Simulation summary

Compound, Space group, System, Method, Median free path (heat carriers) [nm], Median speed (heat carriers) [km/s], Median lifetime (heat carriers) [ps]
monoclinic SrTiGe2O7, "C2, #5", at 300 K, r2SCAN, 13, 2.9, 3.7
delafossite YbAgO2, -, at 600 K, r2SCAN, 14, 2.5, 6.0
GaAlAsP, R3m, at 600 K, r2SCAN, 120, 3.2, 36
rhombohedral ordered Mg2Ge0.5Si0.5, "R-3m, #166", at 600 K, r2SCAN, 11, 3.3, 3.0